DFT results

formula & space group & system & functional & remark & result \\
\hline
P-62m TaN(10-10) on Fm-3m TiN(100), fit 2 & - & - & r2SCAN+rVV10 & - & ideal work of separation 3.21 J m-2; shortest nearest-neighbor distance across the interface 2.07 angstrom; work function of TaN minus that of TiN 1.60 eV \\
P4$_{2}$/mmc PtS(112)/R$\bar{3}$ MgTiO$_{3}$(01$\bar{1}$2) interface & - & - & r2SCAN+rVV10 & - & ideal work of separation 0.815 J m-2; shortest nearest-neighbor distance across the interface 2.10 angstrom; interface dipole potential step ΔV 1.56 eV \\
Pm$\bar{3}$m TiRu(111)/Fm$\bar{3}$m Cu(111) interface & - & - & r2SCAN+rVV10 & - & ideal work of separation 3.64 J m-2; shortest nearest-neighbor distance across the interface 2.49 angstrom; work function of TiRu minus that of Cu -0.691 eV \\
AlGaN (Al fraction 0.375)/GaN heterojunction on GaN(0001) & - & - & HSE06 + SOC & this method failed a lab check: barrier for holes & valence band offset ΔE$_{v}$ (positive if lower in GaN) -0.236 eV \\
TiSi$_{2}$O$_{6}$ & C2/c, No. 15 & (110) surface plane & r2SCAN & - & surface energy 0.74 J m-2 \\
P-3m1 La2O2Se(0001) on P21/m HfS3(001) & - & - & r2SCAN+rVV10 with HSE06 band edges & - & valence band offset ΔE$_{v}$ (positive if lower in HfS$_{3}$) 1.68 eV; conduction band offset ΔE$_{c}$ (positive if lower in HfS$_{3}$) 3.00 eV \\
Cmcm BaPd(111) deposited on Fddd RuAl$_{2}$(101) & - & - & r2SCAN+rVV10 with HSE06 band edges & this method failed a lab check: a barrier's change between two metals on one substrate & electron Schottky barrier 0.848 eV; hole Schottky barrier -0.254 eV \\
P6$_{3}$/mmc Re(0001)/P3$_{1}$21 AlAsO$_{4}$(0001) interface & - & - & r2SCAN+rVV10 & - & shortest nearest-neighbor distance across the interface 2.01 angstrom; interface dipole potential step ΔV 0.184 eV \\